compound, space group, theory, remark, result
(11-23)-oriented rhombohedral Hf2AuAl3 surface, R-3m, r2SCAN+rVV10, -, E_surf 2.1 J m-2
orthorhombic ordered InAs0.25P0.75, Amm2, r2SCANh, -, ΔH_f -0.4 eV atom⁻¹
tetragonal Y5CuTe4, I4/m, r2SCAN+rVV10, -, "Λ_50 at 300 K (phonon BTE, r2SCAN) 28.1 nm; Γ_4ph/Γ_total of heat-carrying phonons (r2SCAN+vdW, 300 K) 13 %"
monoclinic MnSc4S7, Cm, time-dependent LDA, -, TDDFT principal electron energy-loss peak position 20.4 eV
triclinic SrZnCr(PO4)2, P-1, r2SCAN+U, without scattering by spins, "a-axis lattice thermal conductivity κ_lat at 300 K (r2SCAN+U, phonon BTE) 1.96 W m-1 K-1; lattice contribution to the thermal conductivity along b at 300 K (Peierls–Boltzmann equation, r2SCAN with a Hubbard U correction) 1.90 W m-1 K-1; phonon thermal conductivity in the c direction at 300 K from the BTE with r2SCAN+U force constants 1.72 W m-1 K-1; lattice thermal conductivity along the most conductive direction at 300 K (BTE, r2SCAN+U) 2.23 W m-1 K-1; average κ_L at 300 K without isotope scattering (r2SCAN+U, phonon BTE) 1.87 W m-1 K-1"
tetragonal Sc4Ga2O, I4/mmm, DFT-r2SCAN, -, net spin moment 0.0 μB/atom
(30-1)-oriented monoclinic Ba2CaGe2N2 surface, P21/m, DFT-r2SCAN, -, E_surf 0.7 J m-2
orthorhombic Ag2GeO3, P212121, DFT-HSE06, -, ΔH_f -0.9 eV atom⁻¹
(010)-oriented orthorhombic Nb5GaC2 surface, Immm, DFT-r2SCAN, -, E_surf 2.3 J m-2
orthorhombic YPd, Cmcm, DFT-r2SCAN, -, V/N 22 Å³ per atom
(150)-oriented orthorhombic RuBe4 surface, Cmcm, DFT-r2SCAN, -, E_surf 2.2 J m-2
rhombohedral InAsTe3, R3m, DFT-r2SCAN, -, ΔH_f -0.2 eV atom⁻¹